crystal  system  theory  remark  result
clean (111) surface of rhodium  O atom (in C2CoNO3; bonded to N) of reacted Co(CO)3(NO) (split into C2CoNO3 (on Rh) and CO (on Rh)), areal coverage of 1.01 per square nanometer  RPBE ΔSCF on r²SCAN+rVV10 geometries  not checked against measurements; other products may be lower; a charge-transfer final state, so the main line may lie higher  core-level O 1s binding-energy shift (relative to O bonded to N in gaseous Co(CO)3(NO), after adding the adsorbate-free surface's work function) -2.85 eV
hydroxyl-covered hexagonal La$_2$O$_3$(0001) (OH coverage 10.0 nm⁻²)  (dimethylamino)trimethylsilane adsorbed, supercell area 1.20 nm², p$_{gas}$ = 10 Pa  transition-state theory on r²SCAN+rVV10  not checked against measurements; the slab has a lower form; the surface has many forms, and lower ones may exist  log10 of the equilibrium fractional coverage by the intact molecule, ignoring reactions (250 °C) -7.1